| compound | space group | theory | G_VRH [GPa] | polycrystalline Young's modulus (Hill) [GPa] | Poisson's ratio (Hill) | polycrystalline longitudinal sound velocity [km s⁻¹] | transverse wave speed cT in a polycrystalline solid [km s⁻¹] | Debye temperature ΘD from the average sound velocity [K] |
|---|---|---|---|---|---|---|---|---|
| TiMo2NbC2 | Pm | MACE-MPA-0 (machine-learned potential) | 81.60 | 220.1 | 0.349 | 6.763 | 3.260 | 465.7 |
| InAsO4 | Cmcm | PET-OMat-S+D3(BJ) (machine-learned potential) | 43.06 | 109.8 | 0.276 | 5.147 | 2.865 | 400.1 |